Simulation summary

At the DFT (r2SCAN) level, an In atom (bonded to 5 O; 3.73 Å from the defect) at interstitial H (charge +1; as a hydroxyl; nearest metals Ga at 2.4 Å, In at 2.7 Å, Zn at 2.9 Å, In at 2.9 Å and Zn at 3.2 Å) in amorphous InGaZnO4 of low density (4.75 g/cm³) (remark: not checked against measurements; a learned potential made the glass; without the cell's charged background, about 0.2 eV higher per unit of positive charge; with the core hole its sign may differ) shows an initial-state In 1s core-level binding energy shift relative to the In average in the defect-free film of -0.13 eV and an initial-state ΔBE(In 1s) vs. the same atom without the defect of 0.19 eV.
According to DFT (r2SCAN), an In atom (with a share of the trapped electrons; neighbours O at 2.08, 2.22, 2.26 and 2.29 Å; nearest metal In at 2.88 Å; 1.91 Å from the defect) at an O vacancy (charge 0; the missing O was bonded to 3 In and 1 Ga; nearest metals In at 1.9 Å, In at 2.2 Å, In at 2.5 Å, Ga at 3.1 Å and Ga at 3.5 Å) in amorphous indium gallium oxide with an atomic In:Ga ratio of 3:1 (remark: not checked against measurements; a learned potential made the glass; it may ionize in a larger cell; includes a lasting rearrangement of the glass; with the core hole its sign may differ) has an initial-state In 1s core-level binding energy shift relative to the In average in the defect-free film of 0.20 eV and an initial-state ΔBE(In 1s) vs. the same atom without the defect of -0.41 eV.
At the DFT (r2SCAN) level, an In atom (bonded to 6 O; 3.23 Å from the defect) at interstitial H (charge -1; as a hydroxyl; nearest metals In at 2.4 Å, In at 2.5 Å, In at 2.6 Å, In at 2.8 Å and In at 3.1 Å) in In$_{2}$O$_{3}$ with an amorphous structure (remark: not checked against measurements; a learned potential made the glass; the structure isn't a minimum in HSE06; metals trap two of the electrons, and in HSE06 such forms are almost never as stable as charge +1; includes a lasting rearrangement of the glass; without the cell's charged background, about 0.2 eV higher per unit of positive charge; with the core hole its sign may differ) shows an initial-state In 1s core-level binding energy shift relative to the In average in the defect-free film of 0.00 eV and an initial-state ΔBE(In 1s) vs. the same atom without the defect of 0.18 eV.
At the DFT (r2SCAN) level, an In atom (bonded to 5 O; to 6 O without the defect; 2.28 Å from the defect) at an O vacancy (charge +2; the missing O was bonded to 4 In; nearest metals In at 2.3 Å, In at 2.3 Å, In at 2.5 Å, In at 2.6 Å and Ga at 3.7 Å) in amorphous In-Ga-Zn oxide (In:Ga:Zn = 4:1:1) (remark: not checked against measurements; a learned potential made the glass; without the cell's charged background, about 0.2 eV higher per unit of positive charge; with the core hole its sign may differ) shows an initial-state In 1s core-level binding energy shift relative to the In average in the defect-free film of 0.52 eV and an initial-state ΔBE(In 1s) vs. the same atom without the defect of 0.67 eV.
At the DFT (r2SCAN) level, an In atom (bonded to 4 O; to 5 O without the defect; 2.29 Å from the defect) at an O vacancy (charge 0; the missing O was bonded to 4 In; nearest metals In at 1.7 Å, In at 2.2 Å, In at 2.3 Å, In at 2.6 Å and Zn at 3.1 Å) in amorphous In-Zn oxide (In:Zn = 1:1) (remark: not checked against measurements; a learned potential made the glass; includes a lasting rearrangement of the glass; with the core hole its sign may differ) shows an initial-state In 1s core-level binding energy shift relative to the In average in the defect-free film of 0.56 eV and an initial-state ΔBE(In 1s) vs. the same atom without the defect of 0.22 eV.
At the DFT (r2SCAN) level, an In atom (neighbours O at 2.03, 2.08, 2.10, 2.19 and 2.40 Å; nearest metal Ga at 2.93 Å) in amorphous In-Ga-Zn-O (In:Ga:Zn = 1:3:2) (defect-free, quenched sample 1) (remark: not checked against measurements; a learned potential made the glass) shows an initial-state In 1s core-level binding energy shift relative to the In average in the defect-free film of -0.11 eV.
At the DFT (r2SCAN) level, an In atom (bonded to 6 O; 3.47 Å from the defect) at an O vacancy holding one H (charge -1; as H on metal; the missing O was bonded to 3 In and 1 Zn; nearest metals In at 1.7 Å, In at 2.0 Å, In at 2.3 Å, In at 3.5 Å and In at 3.9 Å) in amorphous In-Ga-Zn-O (In:Ga:Zn = 10:1:1) (remark: not checked against measurements; a learned potential made the glass; it may ionize in a larger cell; metals trap two of the electrons, and in HSE06 such forms are almost never as stable as charge +1; without the cell's charged background, about 0.2 eV higher per unit of positive charge; with the core hole its sign may differ) shows an initial-state In 1s core-level binding energy shift relative to the In average in the defect-free film of -0.05 eV and an initial-state ΔBE(In 1s) vs. the same atom without the defect of -0.04 eV.
At the DFT (r2SCAN) level, an In atom (bonded to 6 O; 2.72 Å from the defect) at interstitial H (charge -1; as a hydroxyl; nearest metals Ga at 2.5 Å, Ga at 2.6 Å, In at 2.7 Å, In at 2.7 Å and In at 2.8 Å) in amorphous In-Ga-Zn-O (In:Ga:Zn = 2:1:1) (remark: not checked against measurements; a learned potential made the glass; metals trap two of the electrons, and in HSE06 such forms are almost never as stable as charge +1; includes a lasting rearrangement of the glass; without the cell's charged background, about 0.2 eV higher per unit of positive charge; with the core hole its sign may differ) shows an initial-state In 1s core-level binding energy shift relative to the In average in the defect-free film of -0.30 eV and an initial-state ΔBE(In 1s) vs. the same atom without the defect of 0.30 eV.
At the DFT (r2SCAN) level, an In atom (bonded to 5 O; to 6 O without the defect; 3.96 Å from the defect) at interstitial H (charge +1; as a hydroxyl; nearest metals Zn at 2.3 Å, In at 2.6 Å, In at 2.8 Å, Ga at 2.8 Å and Zn at 3.3 Å) in amorphous In-Ga-Zn-O (In:Ga:Zn = 1:1:2) (remark: not checked against measurements; a learned potential made the glass; without the cell's charged background, about 0.2 eV higher per unit of positive charge; with the core hole its sign may differ) shows an initial-state In 1s core-level binding energy shift relative to the In average in the defect-free film of -0.01 eV and an initial-state ΔBE(In 1s) vs. the same atom without the defect of 0.01 eV.
At the DFT (r2SCAN) level, an In atom (bonded to 6 O; to 5 O without the defect; 2.75 Å from the defect) at an O vacancy holding two H (charge +2; as one H on metal and a hydroxyl; the missing O was bonded to 1 In and 3 Zn; nearest metals Zn at 1.8 Å, In at 2.0 Å, Zn at 2.4 Å, Zn at 2.4 Å and In at 3.6 Å) in amorphous In-Ga-Zn-O (In:Ga:Zn = 5:1:6) (remark: not checked against measurements; a learned potential made the glass; includes a lasting rearrangement of the glass; without the cell's charged background, about 0.2 eV higher per unit of positive charge; with the core hole its sign may differ) shows an initial-state In 1s core-level binding energy shift relative to the In average in the defect-free film of 0.18 eV and an initial-state ΔBE(In 1s) vs. the same atom without the defect of -0.11 eV.
At the DFT (r2SCAN) level, an In atom (bonded to 6 O; 2.68 Å from the defect) at interstitial H (charge +1; as a hydroxyl; nearest metals In at 2.5 Å, In at 2.7 Å, Zn at 2.8 Å, In at 2.9 Å and In at 3.0 Å) in amorphous In-Ga-Zn-O (In:Ga:Zn = 5:1:3) (remark: not checked against measurements; a learned potential made the glass; without the cell's charged background, about 0.2 eV higher per unit of positive charge; with the core hole its sign may differ) shows an initial-state In 1s core-level binding energy shift relative to the In average in the defect-free film of 0.49 eV and an initial-state ΔBE(In 1s) vs. the same atom without the defect of 0.15 eV.
According to DFT (r2SCAN), an In atom (bonded to 6 O; to 5 O without the defect; 3.85 Å from the defect) at interstitial H (charge -1; as H on metal; nearest metals Zn at 1.7 Å, In at 1.9 Å, In at 3.0 Å, In at 3.3 Å and Ga at 3.4 Å) in amorphous In-Ga-Zn oxide (In:Ga:Zn = 3:1:1) (remark: not checked against measurements; a learned potential made the glass; usually not the lowest form at this charge; without the cell's charged background, about 0.2 eV higher per unit of positive charge; with the core hole its sign may differ) has an initial-state In 1s core-level binding energy shift relative to the In average in the defect-free film of -0.24 eV and an initial-state ΔBE(In 1s) vs. the same atom without the defect of -0.07 eV.
According to DFT (r2SCAN), an In atom (bonded to 6 O; 2.69 Å from the defect) at an O vacancy holding two H (charge +2; as one H on metal and a hydroxyl; the missing O was bonded to 3 In; nearest metals In at 2.1 Å, In at 2.5 Å, Zn at 2.8 Å, In at 2.9 Å and Zn at 3.4 Å) in amorphous In-Ga-Zn-O (In:Ga:Zn = 4:2:3) (remark: not checked against measurements; a learned potential made the glass; without the cell's charged background, about 0.2 eV higher per unit of positive charge; with the core hole its sign may differ) has an initial-state In 1s core-level binding energy shift relative to the In average in the defect-free film of -0.34 eV and an initial-state ΔBE(In 1s) vs. the same atom without the defect of 0.30 eV.
According to DFT (r2SCAN), an In atom (bonded to 5 O; 2.64 Å from the defect) at an O vacancy holding one H (charge +1; as H on metal; the missing O was bonded to 3 In; nearest metals In at 2.1 Å, In at 2.2 Å, In at 2.6 Å, Zn at 3.3 Å and Zn at 3.5 Å) in amorphous In-Ga-Zn oxide (In:Ga:Zn = 3:1:2) (remark: not checked against measurements; a learned potential made the glass; without the cell's charged background, about 0.2 eV higher per unit of positive charge; with the core hole its sign may differ) has an initial-state In 1s core-level binding energy shift relative to the In average in the defect-free film of 0.00 eV and an initial-state ΔBE(In 1s) vs. the same atom without the defect of -0.17 eV.
According to DFT (r2SCAN), an In atom (bonded to 6 O; 3.66 Å from the defect) at an O vacancy (charge 0; the missing O was bonded to 1 In and 3 Zn; nearest metals Zn at 1.7 Å, Zn at 1.8 Å, In at 2.0 Å, Zn at 2.4 Å and In at 3.3 Å) in amorphous indium zinc oxide with an atomic In:Zn ratio of 1:3 (remark: not checked against measurements; a learned potential made the glass; with the core hole its sign may differ) has an initial-state In 1s core-level binding energy shift relative to the In average in the defect-free film of -0.09 eV and an initial-state ΔBE(In 1s) vs. the same atom without the defect of 0.04 eV.
According to DFT (r2SCAN), an In atom (bonded to 5 O; 2.70 Å from the defect) at interstitial H (charge -1; as a hydroxyl; nearest metals In at 2.6 Å, Zn at 2.7 Å, In at 2.7 Å, In at 2.7 Å and In at 2.8 Å) in amorphous In-Ga-Zn-O (In:Ga:Zn = 2:1:2) (remark: not checked against measurements; a learned potential made the glass; it may ionize in a larger cell; metals trap two of the electrons, and in HSE06 such forms are almost never as stable as charge +1; includes a lasting rearrangement of the glass; without the cell's charged background, about 0.2 eV higher per unit of positive charge; with the core hole its sign may differ) has an initial-state In 1s core-level binding energy shift relative to the In average in the defect-free film of -0.34 eV and an initial-state ΔBE(In 1s) vs. the same atom without the defect of -0.16 eV.